r²SCAN predicts that MgGa2Se2Te2 (C2) has an enthalpy of formation of -0.76 eV/atom.
r2SCAN+D3(BJ)+SOC gives Mo3W4 (R-3m, No. 166) a D(E) averaged from about 0.2 eV below to about 0.2 eV above E_F of 0.451 states/eV per atom.